Calculated properties

V4Rh5(100) surface (I4/mmm, #139), 8.0 Å film by HSE12 → theoretical band-gap energy 0.0 eV
ordered Hf0.125Ti0.875S (P-6m2, #187) by PET-OMAD-S (machine-learned potential) → Hill shear modulus 106.5 GPa, Hill Young's modulus EH 255.8 GPa, elastic stiffness coefficient c11 237.7 GPa, elastic stiffness coefficient c12 69.23 GPa, elastic stiffness coefficient c13 89.93 GPa, elastic stiffness coefficient c33 329.9 GPa
Sn3PtS8 (R-3m, #166) by TM (remark: doubtful: it includes the strain energy of another functional's geometry) → formation enthalpy -0.5 eV/atom
GdPd2GaSi2 (Cmmm, #65) by r²SCAN → magnetic moment 1.2 μB/atom
Y8Ni (P-62m) by N12 → DOS near EF (about ±0.4 eV) 1.227 states/eV per atom
TiNbWRu (Pmmm, #47), neutral vacancy on the W sublattice (VW), 32-atom cell by HSEsol → DOS near EF (about ±0.4 eV) 0.535 states/eV per atom
Ni3In (Pm-3m, #221) by HSE06 (remark: doubtful: the run may have ended in a false, metastable or unconverged electronic or spin state) → maximum local spin moment 0.552 Bohr magnetons
Fr4OCl2, (100)-oriented slab, about 14 Å thick (on the ordered crystal's own axes), with Cs for the outermost Fr by HSE06 → theoretical band-gap energy 1.4 eV
TiVAl2 (P4/mmm) by SevenNet-l3i5 (machine-learned potential) → formation enthalpy -0.3 eV/atom
chalcopyrite CuInS2 (I-42d, #122), substitutional Te on the In site (TeIn), 1 in 8 by MS0 (remark: doubtful) → total spin moment per cell 0.333 Bohr magnetons, maximum local spin moment 0.075 Bohr magnetons
ordered Ta0.5Nb0.5MoC (P3m1, #156), neutral vacancy on the Mo sublattice (VMo) (site 2 of 2), 24-atom cell by r²SCAN → average displacement of first-nearest-neighbor atoms away from the defect site 0.019 angstrom, maximum host-atom displacement 0.094 angstrom
MnBi2Se4 (I41/amd), neutral H interstitial, 28-atom cell by PBEsol+DMFT → largest persistent d-electron local moment in the paramagnet 4.732 Bohr magnetons, largest instantaneous d-electron local moment 4.761 Bohr magnetons
Sc3ZnO (Pm-3m, #221), neutral interstitial Ar (Ar_{i}), 40-atom cell, from the pure elements by r²SCAN → formation energy E_f 6.5 eV
WCr (Imma) by HISS+SOC → theoretical band-gap energy 0.0 eV
tetragonal scheelite BiVO4 (I41/a), (101) surface, 14.0 Å film by HLE16 → EA 5.1 eV
Cu11Ga3 (Pm), Si substituting for Ga (site 1 of 2), 1 in 6 by PBEsol → DOS near EF (about ±0.4 eV) 0.296 states/eV per atom